Computed values

At the r²SCAN+rVV10 level, a Cu atom occupying a Sb lattice site in rhombohedral antimony tritelluride shows a Bader charge on Cu for defect charge state q = -2 of 0.20 e.